Computed values

Compound & Symmetry & Case & Functional & Remark & Result & lab value \\
\hline
trigonal Mg$_{2}$SiO$_{4}$ & No. 164 & - & DD-r2SCANH & - & calculated widest gap near the Fermi level 8.969 eV; calculated gap between filled and empty levels 8.969 eV & Mg2SiO4 (forsterite, Pnma): band gap = 8.4 eV (single crystal) \\
trigonal RbKZn$_{2}$P$_{2}$ & No. 164 & - & r2SCAN+rVV10 & - & hole mass (harmonic mean over directions) 0.221 m_e & - \\
tetragonal MgAuZn$_{2}$(100) surface & No. 139 & 10.1 Å film & mBEEF & - & density of states within about 0.2 eV of the Fermi level 0.322 states/eV per atom & - \\
L12 NbRu$_{3}$ & - & Si incorporated on the Nb sublattice, 25% Si & r2SCAN & - & density of states within about 0.4 eV of the Fermi level 1.010 states/eV per atom & - \\
TiAl3 & I4/mmm & Re substituting for Ti (site 1 of 2), 12.5% Re & MS-B86bl & - & density of states within about 0.4 eV of the Fermi level 0.428 states/eV per atom & - \\
hexagonal VPdS$_{2}$ & No. 187 & - & HSE06 & doubtful: it includes the strain energy of another functional's geometry & energy of formation -0.86 eV per atom & - \\
CuTiZrS4 & Imma & - & GFN1-xTB (tight binding) & - & density of states within about 0.4 eV of the Fermi level 1.432 states/eV per atom & - \\
orthorhombic ZrTi$_{3}$N$_{2}$(010) surface & No. 38 & 10.4 Å film & MS1 & - & density of states within about 0.2 eV of the Fermi level 0.706 states/eV per atom & - \\
orthorhombic Ni$_{5}$Ag$_{3}$ & No. 65 & - & vdW-DF-C09 & - & density of states within about 0.4 eV of the Fermi level 1.492 states/eV per atom; spin polarisation near the Fermi level -46.66 %; largest spin moment on one atom 0.475 μB & - \\
orthorhombic Mg$_{3}$CdSn$_{2}$O$_{8}$ & No. 44 & N incorporated on the O sublattice (next to 1 Cd, 2 Mg and 1 Sn), 1 in 16 & DD-PBE0 & - & net spin moment of the cell 1 μB & - \\
Nb$_{3}$Pd & - & (010)-oriented slab, about 9 Å thick ({110} on the underlying cubic axes), with Cr for the outermost Nb & PBEsol & doubtful & mean distance to the nearest neighbour 2.642 Å; height between the outermost atoms 6.318 Å; distance from a replaced site to the nearest atom of the rest of the film 2.625 Å & - \\
tetragonal Co$_{4}$PdSe$_{8}$ & No. 119 & Fe incorporated on the Co sublattice, 1 in 8 & PBEsol & - & substitution energy 0.18 eV & - \\
tetragonal Hf$_{5}$Te$_{4}$ & No. 87 & I incorporated on the Te sublattice, 1 in 12 & PBEsol & - & density of states within about 0.4 eV of the Fermi level 0.528 states/eV per atom & - \\
monoclinic RhSbS$_{3}$ & No. 11 & - & LDA & - & energy of formation -0.46 eV per atom & - \\
monoclinic InSiS$_{3}$ & No. 12 & 2D form, 2 layers & rev-vdW-DF2 & - & ionization potential 6.13 eV & - \\
Y3PtZn2 & P-3m1 & - & PBEsol & - & density of states within about 0.4 eV of the Fermi level 0.618 states/eV per atom & - \\
trigonal Mo$_{3}$Co$_{2}$NiSi$_{3}$ & No. 156 & - & PET-OMat-S (machine-learned potential) & - & elastic constant C44 58.04 GPa; Poisson's ratio (Hill average) 0.395; longitudinal speed of sound in a polycrystal 5.751 km/s; transverse speed of sound in a polycrystal 2.394 km/s; elastic Debye temperature 331.4 K & - \\
tetragonal TaWCr$_{2}$ & No. 123 & - & LDA & - & density of states within about 0.4 eV of the Fermi level 0.634 states/eV per atom & - \\
trigonal CoCuIn$_{3}$(11-20) surface & No. 156 & 8.8 Å film & r2SCAN & - & density of states within about 0.2 eV of the Fermi level 0.529 states/eV per atom & - \\
Ti5Si3 & I4/mcm & - & r2SCAN & - & lattice constant a 6.539 Å; lattice constant c 11.45 Å & - \\
tetragonal Sr$_{2}$SiO$_{4}$ & No. 139 & - & rSCAN & - & mean electron mass 0.54 electron masses & - \\
monoclinic BaSrH$_{2}$Br$_{4}$ & No. 6 & - & PBEsol & - & mean electron mass 0.68 electron masses & - \\
tetragonal Mo$_{3}$Cr & No. 123 & - & OFR2 & - & density of states within about 0.4 eV of the Fermi level 0.715 states/eV per atom & - \\
TaWCo4 & P-3m1 & (10-10) surface, 12.1 Å film & r2SCAN & - & work function 4.33 eV & - \\